First-principles data

Formula; Space group; Theory; Volume [Å³/atom]
NaZnAsSe3; P21/m; r2SCAN+rVV10; 24